{"formula": "BiSbTe3", "case": "neutral Te vacancy (next to 3 Bi and 3 Sb) in a sheet, 20-atom cell", "xc": "r²SCAN", "remark": "doubtful", "CBM depth below vacuum [eV]": 4.41}
{"formula": "AuCoS2", "sg": "R-3m, No. 166", "xc": "r²SCAN", "computed energy gap [eV]": 0.51}
{"formula": "Co2Ge", "sg": "Pnma", "case": "(100) surface, 9.9 Å film", "xc": "HISS", "workfunction [eV]": 4.56}
{"formula": "Ti10CuSb5", "sg": "C2, No. 5", "case": "neutral antisite copper on the titanium sublattice (6-fold site), 32-atom cell, from the pure elements", "xc": "GGA-PBEsol", "formation enthalpy [eV]": 1.40}
{"formula": "Ru2RhPt", "sg": "P4mm, No. 99", "case": "neutral missing ruthenium atom (next to 4 Rh and 8 Ru), 32-atom cell", "xc": "r²SCAN", "mean radial displacement of the defect's first coordination shell (positive outward) [Å]": -0.036, "maximum displacement of a host atom from its unrelaxed position [Å]": 0.060}
{"formula": "ScZrRuIr(110) surface", "sg": "F-43m, No. 216", "case": "6.8 Å film", "xc": "PET-OMAD-S (machine-learned potential)", "surface energy per unit area [J m-2]": 2.10}
{"formula": "Co3Ag2", "sg": "P3m1, No. 156", "case": "palladium-on-silver substitution (site 3 of 4), 8.33% Pd", "xc": "r²SCAN", "electronic density of states near the Fermi level (within about 0.4 eV) [states/eV per atom]": 0.695, "spin polarization near the Fermi level [%]": -62.92, "total spin magnetic moment of the cell [Bohr magnetons]": 33.98, "maximum local spin moment [Bohr magnetons]": 2.075}
{"formula": "Mg2NbPd3", "sg": "P4/mmm, No. 123", "xc": "DFT-LDA", "remark": "doubtful: it includes the strain energy of another functional's geometry", "heat of formation [eV atom⁻¹]": -0.57}